## scheelite-type hafnium germanate
PBEsol, quasi-harmonic to first order results
mean linear thermal expansion at 300 K by PBEsol: 4.9 10⁻⁶/K
mean linear thermal expansion from 300 to 1000 K by PBEsol: 6.3 10⁻⁶/K
mean Grüneisen parameter at 300 K by PBEsol: 1.13
thermal pressure coefficient at 300 K by PBEsol: 3.29 MPa/K
thermal expansion along a at 300 K by PBEsol: 3.8 10⁻⁶/K
thermal expansion along b at 300 K by PBEsol: 3.8 10⁻⁶/K